* cubic Y2O3 (Ia-3, No. 206), complex formed by silicon incorporated on the yttrium sublattice and the oxygen self-interstitial, in its lowest form at each charge: DD-r2SCAN (remark: not checked against measurements) min eig(Pij), elastic dipole tensor, q = -1, EF − E_VBM = 0 (positive for expansion) -4.7 eV, elastic dipole P_mid (intermediate eigenvalue, positive for outward expansion of the crystal), charge -1, EF = VBM -1.5 eV, largest elastic dipole eigenvalue at charge -1, Fermi energy at the valence-band maximum (positive if the lattice expands) 15.9 eV
* alpha-Ge, complex formed by boron on a lattice site and bismuth on a lattice site, in its lowest form at each charge: HSE06 algebraically smallest eigenvalue of Pij, the elastic dipole tensor, in the 0 charge state (positive if the crystal expands) -3.7 eV, median of the three elastic dipole tensor eigenvalues for the defect with charge 0 (positive when the crystal tends to expand) -3.7 eV, highest principal component of the elastic dipole tensor, P_max (charge state 0, positive for expansion of the host) -1.6 eV
* HfZrO4 (Pc), Sc on Hf's site next to W on Hf's site, an ordered alloy, in its lowest form at each charge: r2SCAN (remark: not checked against measurements) min eig(Pij), elastic dipole tensor, q = +1, EF − E_VBM = 0 (positive for expansion) -9.1 eV, elastic dipole P_mid (intermediate eigenvalue, positive for outward expansion of the crystal), charge +1, EF = VBM -5.9 eV, largest elastic dipole eigenvalue at charge +1, Fermi energy at the valence-band maximum (positive if the lattice expands) -0.4 eV
* rock-salt ZrN (Fm-3m, No. 225), complex formed by germanium incorporated on the zirconium sublattice and a missing zirconium atom, in the lowest form on its migration path: r2SCAN (remark: a rival form or path lies close; not checked against measurements) lowest eigenvalue of the elastic dipole tensor (positive for lattice expansion) -3.1 eV, intermediate eigenvalue of the elastic dipole tensor (positive for lattice expansion) -2.5 eV, maximum eigenvalue of the elastic dipole tensor Pij (positive = expansive) -2.5 eV
* 4H-SiC (P63mc), Be on Si's site next to vanadium (V, which isn't a vacancy) on Si's site, in its lowest form at each charge: r2SCAN (remark: not checked against measurements) algebraically smallest eigenvalue of Pij, the elastic dipole tensor, in the 0 charge state (positive if the crystal expands) -0.5 eV, median of the three elastic dipole tensor eigenvalues for the defect with charge 0 (positive when the crystal tends to expand) 1.7 eV, highest principal component of the elastic dipole tensor, P_max (charge state 0, positive for expansion of the host) 4.7 eV
* ferroelectric orthorhombic HfO2, complex formed by fluorine incorporated on the oxygen sublattice and strontium incorporated on the hafnium sublattice, in its lowest form at each charge: HSE06 (remark: not checked against measurements) min eig(Pij), elastic dipole tensor, q = -3, EF − E_VBM = 0 (positive for expansion) 14.2 eV, elastic dipole P_mid (intermediate eigenvalue, positive for outward expansion of the crystal), charge -3, EF = VBM 21.2 eV, largest elastic dipole eigenvalue at charge -3, Fermi energy at the valence-band maximum (positive if the lattice expands) 33.0 eV
* α-Al2O3 (R-3c, No. 167), platinum incorporated on the aluminum sublattice, in its lowest form at each charge: DD-r2SCAN (remark: the supercell may bias an open shell's anisotropy; not checked against measurements) algebraically smallest eigenvalue of Pij, the elastic dipole tensor, in the 0 charge state (positive if the crystal expands) 11.9 eV, median of the three elastic dipole tensor eigenvalues for the defect with charge 0 (positive when the crystal tends to expand) 13.3 eV, highest principal component of the elastic dipole tensor, P_max (charge state 0, positive for expansion of the host) 21.1 eV
* alpha-GaN, complex formed by fluorine incorporated on the nitrogen sublattice and germanium incorporated on the gallium sublattice, in its lowest form at each charge: HSE06 (remark: the pair may not be bound; not checked against measurements) min eig(Pij), elastic dipole tensor, q = +3, EF − E_VBM = 0 (positive for expansion) 5.4 eV, elastic dipole P_mid (intermediate eigenvalue, positive for outward expansion of the crystal), charge +3, EF = VBM 13.6 eV, largest elastic dipole eigenvalue at charge +3, Fermi energy at the valence-band maximum (positive if the lattice expands) 14.2 eV
* alpha-quartz SiO2, gold incorporated on the silicon sublattice, in its lowest form at each charge: HSE06 (remark: depends on the cell's size; not checked against measurements) min eig(Pij), elastic dipole tensor, q = -1, EF − E_VBM = 0 (positive for expansion) -3.8 eV, elastic dipole P_mid (intermediate eigenvalue, positive for outward expansion of the crystal), charge -1, EF = VBM 8.1 eV, largest elastic dipole eigenvalue at charge -1, Fermi energy at the valence-band maximum (positive if the lattice expands) 20.4 eV
* argutite (GeO2), osmium incorporated on the germanium sublattice, in its lowest form at each charge: HSE06 (remark: the supercell may bias an open shell's anisotropy; not checked against measurements) algebraically smallest eigenvalue of Pij, the elastic dipole tensor, in the 0 charge state (positive if the crystal expands) 4.3 eV, median of the three elastic dipole tensor eigenvalues for the defect with charge 0 (positive when the crystal tends to expand) 8.3 eV, highest principal component of the elastic dipole tensor, P_max (charge state 0, positive for expansion of the host) 15.3 eV
* β-Ga2O3 (C2/m), Li on Ga's site next to Ti on Ga's site, in its lowest form at each charge: r2SCAN (remark: the supercell may bias an open shell's anisotropy; not checked against measurements) algebraically smallest eigenvalue of Pij, the elastic dipole tensor, in the 0 charge state (positive if the crystal expands) 0.3 eV, median of the three elastic dipole tensor eigenvalues for the defect with charge 0 (positive when the crystal tends to expand) 2.2 eV, highest principal component of the elastic dipole tensor, P_max (charge state 0, positive for expansion of the host) 5.3 eV
* Cu2O (copper oxide) (Pn-3m, No. 224), sodium incorporated on the copper sublattice, in its lowest form at each charge: r2SCAN (remark: not checked against measurements) algebraically smallest eigenvalue of Pij, the elastic dipole tensor, in the 0 charge state (positive if the crystal expands) 5.5 eV, median of the three elastic dipole tensor eigenvalues for the defect with charge 0 (positive when the crystal tends to expand) 5.5 eV, highest principal component of the elastic dipole tensor, P_max (charge state 0, positive for expansion of the host) 7.0 eV
* α-CaF2, complex formed by indium incorporated on the calcium sublattice and a missing calcium atom, in the lowest form on its migration path: r2SCAN (remark: not checked against measurements) min eig(Pij), elastic dipole tensor, q = -1, EF − E_VBM = 0 (positive for expansion) 1.7 eV, elastic dipole P_mid (intermediate eigenvalue, positive for outward expansion of the crystal), charge -1, EF = VBM 3.3 eV, largest elastic dipole eigenvalue at charge -1, Fermi energy at the valence-band maximum (positive if the lattice expands) 3.3 eV
* ZrSiO4 (I41/amd), interstitial N, in the lowest form on its migration path: r2SCAN (remark: a rival form or path lies close; not checked against measurements) min eig(Pij), elastic dipole tensor, q = -3, EF − E_VBM = 0 (positive for expansion) 4.5 eV, elastic dipole P_mid (intermediate eigenvalue, positive for outward expansion of the crystal), charge -3, EF = VBM 6.6 eV, largest elastic dipole eigenvalue at charge -3, Fermi energy at the valence-band maximum (positive if the lattice expands) 19.8 eV
* rhombohedral AlLaO3, titanium incorporated on the aluminum sublattice, in its lowest form at each charge: HSE06 (remark: rough, as the host's stress is far from linear; the supercell may bias an open shell's anisotropy; not checked against measurements) algebraically smallest eigenvalue of Pij, the elastic dipole tensor, in the 0 charge state (positive if the crystal expands) 7.7 eV, median of the three elastic dipole tensor eigenvalues for the defect with charge 0 (positive when the crystal tends to expand) 11.9 eV, highest principal component of the elastic dipole tensor, P_max (charge state 0, positive for expansion of the host) 13.3 eV
* monoclinic ZrO2 (P21/c, No. 14), complex formed by scandium incorporated on the zirconium sublattice and scandium incorporated on the zirconium sublattice, in its lowest form at each charge: DD-r2SCAN (remark: not checked against measurements) algebraically smallest eigenvalue of Pij, the elastic dipole tensor, in the 0 charge state (positive if the crystal expands) -5.1 eV, median of the three elastic dipole tensor eigenvalues for the defect with charge 0 (positive when the crystal tends to expand) -1.6 eV, highest principal component of the elastic dipole tensor, P_max (charge state 0, positive for expansion of the host) 3.6 eV